Simulation summary

I2 Lu2 Pb1 (R-3m) by rVV10 → average volume per atom 34.5 Å³/atom
Cs2CaCl2I2 (I4/mmm) by MACE-MPA-0 (machine-learned potential) → softest optical mode frequency at q = 0 (negative if unstable) 27.29 cm-1
Al1 As6 Ga3 In2 (P3m1) by r²SCAN+rVV10 → calculated band gap Eg 0.47 eV
BiNbO4 (C2/c), -2% biaxial strain in the (001) plane by SCAN → calculated band gap Eg 2.88 eV; vs observed: unstrained BiNbO4 (phase not stated): band gap 3.5 eV
Au1 Cu1 Hf1 Zr1 (Cmm2) by BEEF-vdW → calculated band gap Eg 0.00 eV
TiNbVW (F-43m), at 1.5 GPa by OFR2 → average volume per atom 15.5 Å³/atom
Co2 Ga3 (P-3m1) by HISS → bulk modulus 173 GPa
Al1 In1 O3 (R-3) by r²SCAN+D3(BJ)-ATM → calculated minimum direct band gap 3.608 eV
Ca1 Ni1 Si3 (I4mm) by DFT-PBEsol → E_form -0.57 eV/atom
Ag2 Al1 La3 (P-3m1) by hybrid DFT (HSE06) → calculated band gap Eg 0.00 eV
Ag2 Cd1 Se4 (I41/a) by DFT (r2SCAN) → density 6.601 g/cc, average nearest-neighbor distance 2.553 Å, unit cell dimension a 7.100 Å, unit-cell edge length c 12.86 Å, average nearest-neighbor distance at the 2-coordinate Se site 2.522 Å
Al5 Ta1 Ti2 (I4/mmm) by DFT-PBEsol → bulk modulus 128 GPa
Li1 O4 Rb1 Zn3 (Cm) by DFT-PBEsol → E_form -1.52 eV/atom
Ge2 O8 Ta1 Y1 (I-4) by DFT (r2SCAN) → average volume per atom 10.6 Å³/atom
Ge3 S3 Se1 Sn1 (R3m) by DFT-PBEsol → softest optical mode frequency at q = 0 (negative if unstable) 47.99 cm-1
Hg4 Mg1 S4 Se1 (R3m), +1.6% biaxial strain in the (0001) plane by BEEF-vdW → average volume per atom 28.2 Å³/atom